{"compound": "Li2Sn2O5", "space_group": "Ccc2", "method": "DFT-PBEsol", "lattice constant a [angstrom]": 6.247, "cell parameter along the b axis [angstrom]": 16.63, "length of lattice vector c [angstrom]": 5.233, "density ρ [g/cm³]": 4.048, "average nearest-neighbour interatomic distance [angstrom]": 1.936, "shortest bond length from Sn to its first coordination sphere [angstrom]": 1.910}
{"compound": "cobalt nickel boride (CoNiB)", "space_group": "Fmmm, orthorhombic", "method": "MACE-MPA-0 (machine-learned potential)", "bulk elastic modulus [GPa]": 242}
{"compound": "HfSiC₂", "space_group": "P3m1, trigonal", "method": "GW (G0W0 from PBE)", "calculated electronic band gap [eV]": 1.57}
{"compound": "ordered AlP₀.₈As₀.₂", "space_group": "Cm, monoclinic", "method": "GFN1-xTB (tight binding)", "lowest optical-branch frequency at the BZ center (negative for an imaginary mode) [1/cm]": 78.49}
{"compound": "TiSi₃O₈", "space_group": "R3̄m, rhombohedral", "method": "DFT-PBEsol", "hole effective mass (harmonic mean over directions) [m_e]": 1.473}
{"compound": "2H-silicon carbide", "space_group": "P6₃mc, hexagonal", "system": "-0.5% uniaxial strain parallel to [0001]", "method": "WC", "CBM effective mass [m_e]": 0.35, "measured": "unstrained SiC (phase not stated): electron mass = 0.6 m_e"}
{"compound": "tetragonal SrZrO3", "space_group": "I4/mcm", "system": "-0.8% uniaxial strain along [001]", "method": "DFT-PBE", "strain energy Es [meV per atom]": 0.881, "uniaxial tensile stress (negative in compression) [GPa]": -2.358}
{"compound": "TaNbW2Mo2", "space_group": "Amm2", "system": "-1% uniaxial strain along [010]", "method": "DFT-PBEsol", "lattice constant a [angstrom]": 3.185, "cell parameter along the b axis [angstrom]": 4.474, "length of lattice vector c [angstrom]": 13.52, "density ρ [g/cm³]": 14.37, "average nearest-neighbour interatomic distance [angstrom]": 2.718, "shortest bond length from Ta to its first coordination sphere [angstrom]": 2.746}
{"compound": "tantalum vanadium oxide (TaVO₅)", "space_group": "Cm, monoclinic", "system": "uniaxially strained by +4.5% along [100], zero transverse strain", "method": "DFT-PBE", "calculated minimum vertical band gap [eV]": 1.651}
{"compound": "W2Se3Te", "space_group": "Imm2", "system": "Imm2 order with 29% unlike pairs", "method": "rVV10", "energy relative to the Imm2 ordering with 36% unlike pairs [meV per atom]": -0.310}
{"compound": "HfTaNbN3", "space_group": "P21/m", "system": "-1.6% uniaxial strain along [100]", "method": "PET-OMat-S (machine-learned potential)", "atomic volume [Å3/atom]": 11.2}
{"compound": "WMo2S6", "system": "sheet", "method": "DFT-PBEsol", "lattice constant a [angstrom]": 3.142, "cell parameter along the b axis [angstrom]": 16.33, "average nearest-neighbour interatomic distance [angstrom]": 2.392, "thickness t measured between outermost atomic centres [angstrom]": 3.127, "shortest bond length from Mo to its first coordination sphere [angstrom]": 2.390, "distance from Mo to its farthest first-shell neighbor [angstrom]": 2.400}
{"compound": "intermetallic Cu₂Co₃Ni₃", "space_group": "P4̄m2, tetragonal", "method": "SevenNet-l3i5 (machine-learned potential)", "lowest optical-branch frequency at the BZ center (negative for an imaginary mode) [1/cm]": 137.4}
{"compound": "germanium carbide (GeC)", "space_group": "Cm, monoclinic", "system": "+1.2% uniaxial strain parallel to [010]", "method": "DFT-PBEsol", "atomic volume [Å3/atom]": 12.4}
{"compound": "germanium(IV) sulfide (GeS₂)", "space_group": "P4₂/nmc, tetragonal", "method": "GW (G0W0 from PBE)", "calculated minimum vertical band gap [eV]": 2.395}
{"compound": "intermetallic Mn₂IrCo", "space_group": "C2/m, monoclinic", "method": "PET-OMat-S (machine-learned potential)", "remark": "not the ground state", "G_Hill [GPa]": 124.2, "Young's modulus (Voigt–Reuss–Hill average) [GPa]": 279.1, "ν (Hill average)": 0.123, "longitudinal sound speed in the polycrystalline material [km/s]": 4.758, "polycrystalline shear wave velocity [km/s]": 3.119, "elastic-constant Debye temperature TD [K]": 447.6}
{"compound": "lead zinc selenide (PbZnSe₂)", "space_group": "P3m1, trigonal", "method": "optB88-vdW", "remark": "without LO-TO splitting", "top zone-centre optical mode [1/cm]": 208}
{"compound": "LaGa₂BO₆", "space_group": "R32, rhombohedral", "method": "MACE-MPA-0 (machine-learned potential)", "formation energy from the elements [eV atom⁻¹]": -2.17}
{"compound": "LuYO3", "space_group": "P3m1", "system": "at 10 GPa", "method": "DFT-PBE", "hole effective mass (harmonic mean over directions) [m_e]": 0.937}
{"compound": "magnesium zinc cadmium oxide (Mg₃Zn₂CdO₆)", "space_group": "Pm, monoclinic", "system": "-1.6% uniaxial strain parallel to [010]", "method": "DFT-r2SCAN", "atomic volume [Å3/atom]": 12.5}
{"compound": "intermetallic Nb₂CuAl", "space_group": "Pmmm, orthorhombic", "method": "DFT-PBEsol", "formation energy from the elements [eV atom⁻¹]": -0.12}
{"compound": "tetragonal hafnia", "method": "DFT-r2SCAN", "calculated electronic band gap [eV]": 5.27, "measured": "HfO2 (monoclinic, P21/c): band gap = 5.8 eV"}
{"compound": "ordered YGaAl₀.₅In₀.₅N₃", "space_group": "P1, triclinic", "system": "ordered P1 structure with 57% unlike-atom pairs", "method": "r²SCAN+D3(BJ)-ATM", "energy relative to the P1 ordering with 71% unlike pairs [meV per atom]": 0.467}
{"compound": "Ge5Si3", "space_group": "P3m1", "system": "+0.5% biaxial strain in the (0001) plane", "method": "DFT (LDA)", "atomic volume [Å3/atom]": 21.4}
{"compound": "ordered Sc₀.₂₅Ga₀.₂₅Al₀.₅N", "space_group": "P3m1, trigonal", "method": "DFT-PBE", "lowest optical-branch frequency at the BZ center (negative for an imaginary mode) [1/cm]": 105.6, "mean electronic dielectric constant ε∞": 5.579, "zero-frequency electronic refractive index (directional average)": 2.362, "linear birefringence (e-ray index minus o-ray index)": -0.002}
{"compound": "B₃N₂P", "space_group": "Imm2, orthorhombic", "system": "-1.6% uniaxial strain parallel to [100]", "method": "DFT-PBE", "CBM effective mass [m_e]": 0.32}
{"compound": "ordered Sn₀.₁Si₀.₄Ge₀.₅", "space_group": "Cm, monoclinic", "method": "revPBE", "remark": "doubtful: it includes the strain energy of another functional's geometry", "formation energy from the elements [eV atom⁻¹]": 0.07}
{"compound": "MgHgS2", "space_group": "P4/mmm", "method": "PET-OMat-S (machine-learned potential)", "G_Hill [GPa]": 31.68, "Young's modulus (Voigt–Reuss–Hill average) [GPa]": 82.39, "elastic stiffness coefficient c11 [GPa]": 115.6, "elastic stiffness coefficient c12 [GPa]": 42.72, "elastic stiffness coefficient c13 [GPa]": 48.69, "elastic stiffness coefficient c33 [GPa]": 107.8}
{"compound": "CoRh2O4", "space_group": "Fd-3m", "system": "+2% biaxial strain in the (001) plane, other dimensions held", "method": "DFT-r2SCAN", "CBM effective mass [m_e]": 0.57}
{"compound": "titanium tungsten oxide (TiWO₅)", "space_group": "I4mm, tetragonal", "method": "DFT-PBE", "atomic volume [Å3/atom]": 17.7}
{"compound": "MgHgZn3Se5", "space_group": "R3m", "method": "PET-MAD-S 1.6 (machine-learned potential)", "bulk elastic modulus [GPa]": 54}
{"compound": "LaTaO4", "space_group": "Cmc21", "method": "HSE06@PBE", "calculated electronic band gap [eV]": 5.24}